TiSiO4 in P2, uniaxial [010] strain of +0.75% | SevenNet-0 (machine-learned potential) | volume 17.0 Å³ per atom